First-principles data

CsHgAs in Cmcm | GGA-PBE | volume: 41.9 Å³/atom
HeFe2F6 in Fm-3m | HSE | volume: 12.8 Å³/atom